compound, symmetry, system, theory, remark, result
bare Cu(111), -, "Cl atom (bonded to C; one of 2 alike) of intact adsorbed CCl4, coverage 1.14 per nm²", r2SCAN on r2SCAN+rVV10 geometries, "at best metastable, as a reacted form is lower; a charge-transfer final state, so the main line may lie higher", Bader charge of Cl with the core hole (hole charge included) 0.16 e; increase in the adsorbate's Bader electron population with the core hole (an overestimate of the charge transfer) 0.97
"amorphous multicomponent oxide with In, Ga and Zn cations in a mole ratio of 2:1:3", -, "O atom (bonded to 3 In and 1 Zn; 3.28 Å from the defect) at interstitial H (charge +1; as a hydroxyl; nearest metals Zn at 2.4 Å, Zn at 2.4 Å, In at 2.5 Å, In at 2.6 Å and In at 2.7 Å)", r2SCAN meta-GGA, "not checked against measurements; a learned potential made the glass; without the cell's charged background, about 0.2 eV higher per unit of positive charge; with the core hole its sign may differ", "O 1s binding energy shift in the initial-state approximation, relative to the O mean in the pristine film 0.22 eV; initial-state contribution to the O 1s binding energy shift, referenced to the same atom with no defect present 0.14 eV"
4H-SiC, P6₃mc, "Re_C, 4H polytype, quasi-cubic (k) C site, charge +1, 2 unpaired electrons, Re relaxed off the site", r2SCAN + T-matrix, not checked against measurements; the defect's scattering is probably a little low; a charged defect's resonance can depend on the cell's size; leaves out scattering by the defect's spin or reorientation, "minimum resonant phonon-scattering frequency, sharp or broad, from the phase shifts δ(ω) 3.2 THz"
Ga₂O₃ in the amorphous state, -, "O atom (bonded to 3 Ga; 3.40 Å from the defect) at interstitial H (charge -1; as a hydroxyl; nearest metals Ga at 2.4 Å, Ga at 2.5 Å, Ga at 2.7 Å, Ga at 3.3 Å and Ga at 3.3 Å)", r2SCAN meta-GGA, such values missed their lab check; a learned potential made the glass; metals trap two of the electrons; includes a lasting rearrangement of the glass, ¹⁷O NMR quadrupolar coupling parameter C_Q 6.09 MHz; asymmetry parameter η of the electric field gradient tensor 0.37
a-In₂O₃:O_i, -, "at a site where it rests at charge 0 as a peroxide ion, with O bonded to In at 2.16 Å, In at 2.22 Å, and O bonded to In at 2.11 Å, In at 2.33 Å, In at 2.53 Å", DD-PBE0, "a learned potential made the glass; not checked against measurements, and a related check on crystals missed; a single hole may be bound too weakly; one site in one model", effective correlation energy U_eff -0.61 eV
cluster of 4 Re atoms on the bare monoclinic HfO₂(1̄11) surface, -, lowest flat-lying form, r2SCAN+rVV10, -, "shortest Re-Re bond length in the cluster 2.29 angstrom; d_min(O_surf) 1.96 angstrom; Q_Bader of the cluster 0.44 e; total Hirshfeld spin moment of the cluster 0.0 μ_B; E_adh (vs. isolated cluster at its as-adsorbed geometry, positive if bound) 7.69 eV"
hydrolytic Si–N scission mediated by aqueous H₃PO₄ in a Si(NH₂)₂F-N(SiH₃)₂ cluster representing silicon nitride, -, "3 further explicit waters, etchant at 1 mol/L, associative path", LC-ωPBE-D3(BJ)/SMD//B3LYP-D4, "this method missed its lab check; the change with temperature is unreliable; probably overstates the barrier, as another protonated group would leave first; counts from a minimum that may not be reached; ωB97M-V's Si-N barriers are far below those from measured etch rates", log10 of the pseudo-first-order Eyring rate constant per bond in s⁻¹ at 80 °C and 1 mol/L etchant 6.7
AlN, -, "S_N–Be_Al, charge +1, spin 1/2, about Cs symmetry, nucleus: S with 1 Be at 2.04 Å and 3 Al at 2.21 to 2.30 Å, part of the defect, 3.11 Å from the atom with the most spin", r2SCAN on HSE06 geometries, -, ³³S quadrupolar coupling constant C_Q -2.51 MHz; atomic spin population (Voronoi partitioning) 0.037 electrons
bare Ru(0001), -, "surface Ru atom (bonded to 9 Ru, and to 2 C of the adsorbate; 0.1 Å above the adsorbate-free surface's top heavy atom; one of 2 alike) beside intact adsorbed ZrCp(NMe2)3, coverage 0.99 per nm²", RPBE ΔSCF on r2SCAN+rVV10 geometries, "its lab check passed, but had no case like this; partly dissociated, with a bond stretched by over 18%", "Ru 3d5/2 core-level binding energy (CLBE, Fermi-level reference, aligned to one measured peak) 279.73 eV; binding energy offset of the ruthenium 3d5/2 photoemission peak from the substrate's own peak -0.27 eV"
O vacancy near the interface of nitrided SiO2 on 4H-SiC(11-20), -, "0.6 Å into the amorphous SiO2 from interface 1, at a site bonded to 2 Si", HISS, one site in one model; a metastable level in HSE06; the same calculation in HSE06 missed its lab check, position of the +2/+1 charge transition level relative to the valence-band maximum of 4H-SiC 0.60 eV; position of the +1/0 charge transition level relative to the valence-band maximum of 4H-SiC 0.42 eV
Ge, -, "Sb_Ge–P_Ge, at the measured lattice, charge 0, C3v symmetry, local vibrational mode: the only one, 2-fold degenerate", HSE06 hybrid DFT, -, "harmonic vibrational frequency (64-site supercell, single k-point) 394 1/cm"
wurtzite ZnS with Mg on 25% of the cation sites, -, "stress-free, one quasi-random Zn36Mg12S48 cell", r2SCAN+rVV10, -, volume/cation 40.26 Å3; c/a lattice parameter ratio 1.634; average internal parameter u 0.3754